First-principles data

Calculations on Cs4BaI6 in R-3c with diffusion Monte Carlo on cohesion (with LDA's fixed nodes) yield a cohesive energy by diffusion Monte Carlo of 3.10 eV per atom.
Calculations on Ba2PI in R-3m with diffusion Monte Carlo on cohesion (with LDA's fixed nodes) yield a cohesive energy by diffusion Monte Carlo of 3.88 eV per atom.